Simulation summary

amorphous SiO2 with 4.1 OH per nm², tricarbonyl(trimethylenemethane)ruthenium adsorbed on a full inhibitor layer of (tert-butyl)(dimethylamino)dimethylsilane (bound by SiMe2(tBu)(NMe2) + H* → SiC6H15* + C2H7N; 2.1 per nm²), 1.45 nm² cell | HSE06-D3(BJ)//r2SCAN+rVV10 (remark: not checked against measurements; one patch of a glass that a learned potential made; the slab has a lower form) | molecular adsorption energy (negative if bound) -0.69 eV
decomposition of adsorbed CH2NH to adsorbed CH2 and adsorbed NH on Al/Co-terminated CoAl(110) | r2SCAN+rVV10//rev-vdW-DF2 (remark: not checked against measurements; the slab's lower magnetic state isn't used) | reaction energy (each species adsorbed separately) -0.15 eV
a free-standing (011) film of 8 cation layers cut from non-polar orthorhombic (Pbcn) ZrO2, indexed on a 5.0 × 5.6 × 5.2 Å cell, with 3 H2O taken up on each face per 38 Å² cell | r2SCAN+rVV10 (remark: not checked against measurements; the Pbcn crystal isn't quite a minimum; sensitive to the arrangement of H) | mean bond length of O bound to 2 cations (at the face with the lower vacuum level) 2.03 Å | mean Bader charge of O bound to 2 cations (at the face with the lower vacuum level) -1.30 e | mean bond length of O bound to 3 cations (at the face with the lower vacuum level) 2.13 Å | mean Bader charge of O bound to 3 cations (at the face with the lower vacuum level) -1.32 e | mean bond length of OH bound to 1 cation (at the face with the lower vacuum level) 2.08 Å | mean Bader charge of OH bound to 1 cation (at the face with the lower vacuum level) -0.69 e
gaseous AlH2(OH)⁻, doublet, anion of: dihydrido(hydroxo)aluminium | ωB97X-D3(BJ) (remark: the ion is at best metastable) | shortest Al-H distance (center to ligand) 1.629 Å | longest Al-H distance (center to ligand) 1.641 Å | Al-O distance 1.780 Å | H-Al-H angle 112 degrees | smallest H-Al-O angle 109 degrees | largest H-Al-O angle 112 degrees
wz-CoO(0001) with 5.7 bridging OH nm⁻², as a model of the native oxide on cobalt, tetrakis(dimethylamido)molybdenum adsorbed, surface cell area 1.40 nm² | transition-state theory on HSE06-D3(BJ)//r2SCAN+rVV10 (remark: not checked against measurements; an electron probably moves on adsorption; includes a rearrangement of the surface) | Arrhenius activation energy of molecular desorption (250 °C) 1.13 eV | log10 of the rate constant of molecular desorption in s⁻¹ (150 °C) 7.4 | log10 of the rate constant of molecular desorption in s⁻¹ (250 °C) 10.0 | log10 of the rate constant of molecular desorption in s⁻¹ (350 °C) 11.8 | log10 of the rate constant of molecular desorption in s⁻¹ (450 °C) 13.0
clean Si(001)-2×1, with its top two layers of Ge, reaction SiH2Cl2(g) → SiHCl2* + H* (dissociative adsorption) at the two atoms of one dimer (bare Ge and bare Ge), 2.36 nm² cell | transition-state theory on HSE06-D3(BJ)//r2SCAN+rVV10 (remark: r2SCAN+rVV10 missed its lab check on barriers) | log10 of the rate constant of crossing the barrier in s⁻¹ (from the adsorbed state, 800 °C) 8.7 | log10 of the rate constant of crossing the barrier in s⁻¹ (from the adsorbed state, 1000 °C) 9.2
gaseous MoCpMe(CO), name: carbonyl(cyclopentadienyl)(methyl)molybdenum | binary-encounter-Bethe (BEB) theory on Hartree-Fock orbitals with an ωB97M-V threshold (remark: not checked against measurements; Hartree-Fock's electronic state may differ from DFT's; a ground state's spin is unsure) | total electron-impact ionization cross section at 8 eV 0.131 Å² | total electron-impact ionization cross section at 10 eV 0.634 Å² | total electron-impact ionization cross section at 12 eV 1.79 Å² | total electron-impact ionization cross section at 15 eV 3.75 Å² | total electron-impact ionization cross section at 20 eV 7.97 Å² | total electron-impact ionization cross section at 30 eV 14.4 Å²
α-Al2O3 [R-3c], C–Ga defect pair (C_Al–Ga_Al), charge +1, C1 symmetry, local vibrational mode: the 3rd highest of 3, mostly of atoms other than the defect's C | r2SCAN (remark: its lab check passed, but had no case like this) | harmonic wavenumber 1048 cm-1
free-standing GaS monolayer with an Sn adatom | HSE06 (remark: such sites, shapes and spins missed their lab check) | net spin moment (charge -1) 1 μB | distance from the Sn atom to its nearest neighbour, S (charge -1) 2.59 Å | height of the Sn atom above the sheet's outer atomic plane (charge -1) 2.11 Å | Bader charge of the Sn atom (charge -1) 0.57 e
bare Au(111) surface, ordered monolayer of the alkyne C10H18 (R-C≡CH → RCC* + ½ H2, R = octyl), 4.58 molecules per square nanometre, with 1 in the computational cell | rev-vdW-DF2 (remark: this kind of calculation missed its lab check; without the herringbone reconstruction) | monolayer thickness (from the uncoated surface's top atom to the molecules', not counting H) 10.3 Å
Ga2O3 in the amorphous phase, O atom (bonded to 3 Ga; 2.97 Å from the defect) at an O vacancy holding one H (charge -1; as H on metal; the missing O was bonded to 3 Ga; nearest metals Ga at 1.6 Å, Ga at 1.6 Å, Ga at 2.1 Å, Ga at 3.3 Å and Ga at 3.4 Å) | LAK on r2SCAN geometries (remark: such values missed their lab check; a learned potential made the glass; metals trap two of the electrons, and in HSE06 such forms are almost never as stable as charge +1) | quadrupole coupling C_Q of ¹⁷O 5.40 MHz
InGaZnO4 (amorphous, low density, 4.75 g/cm³), O atom (bonded to 2 In and 1 Ga at 1.88 to 2.12 Å), pristine, quenched model 4 | r2SCAN with semicore states (remark: such values missed their lab check; a learned potential made the glass) | quadrupole coupling C_Q of ¹⁷O 4.92 MHz